Computed values

According to ωB97M-V//ωB97X-D3(BJ), gaseous CNMe (name: methyl isocyanide) has a cation relaxation energy (E_relaxed − E_neutral geometry) of -0.08 eV.
At the r2SCAN ΔSCF on HSE06 geometries level, an N atom (bonded to 3 Ga at 1.87 to 1.98 Å and 1 Al at 1.94 Å; 3.2 Å from the defect's centre; 6.1 Å into the Al0.25Ga0.75N from the interface at the N face (000-1) of Al0.25Ga0.75N) at an N vacancy (charge +3; 6.1 Å into the Al0.25Ga0.75N from the interface at the N face (000-1) of Al0.25Ga0.75N) in a stack of Al0.25Ga0.75N(0001) with an overlayer of Al2O3 (remark: atoms' shifts narrowly missed their lab check; one small model of the interface; the glass has partly ordered) shows a defect-induced shift in the N 1s binding energy of the same atom of 1.33 eV.
According to r²SCAN, the Σ59 (553)[1-10] symmetric tilt grain boundary in diamond-cubic C (remark: not checked against measurements) has a reversible work of separation into plain, relaxed crystal faces of 5.72 J/m^2 and a Griffith work of fracture of the perfect crystal on the boundary planes of 7.99 J/m^2.
At the r2SCAN+rVV10 level, wurtzite GaN with 41.7% Sc on the cation sublattice ((0001) film at +2% biaxial strain, one quasi-random Ga28Sc20N48 cell) (remark: this method missed its lab check) shows an ε∞ (E ⊥ c) of 5.93 and a high-frequency dielectric constant parallel to the c axis of 6.12.